DFT results

baddeleyite-type HfO₂, Cu-Sn pair (Cuᵢ–Sn_Hf), charge +2, spin 1/2, about C1 symmetry, nucleus: Hf with 7 O at 2.05 to 2.21 Å, 2.96 Å from the atom with the most spin by HSE => net spin within the atom's Voronoi cell -0.003 electrons, d-projected spin magnetization within the atom's PAW sphere -0.003 electrons